DFT results

3C-SiC, vacancy–P defect pair (V_Si–P_Si), 3C polytype, charge -1, spin 1, about Cs symmetry, nucleus: Si with 4 C at 1.83 to 1.91 Å, 1.83 Å from the atom with the most spin, mean of 2 alike
functional: DFT-HSE06
remark: the isotropic part lacks core polarization
isotropic ²⁹Si hyperfine coupling a: 11.7 MHz
axial ²⁹Si hyperfine coupling b (A∥ = a + 2b): -0.39 MHz

zinc-blende SiGe (space group F-43m), Re on Si's site, an ordered alloy, charge +1, spin 1, about Td symmetry, nucleus: Si with 4 Ge at 2.40 Å, 7.85 Å from the atom with the most spin, mean of 12 alike
functional: PBEsol on HSE06 geometries
remark: another electronic state than HSE06's; not a gapped ground state in this method; the isotropic part lacks core polarization
isotropic ²⁹Si hyperfine coupling a: -0.20 MHz
axial ²⁹Si hyperfine coupling b (A∥ = a + 2b): 0.09 MHz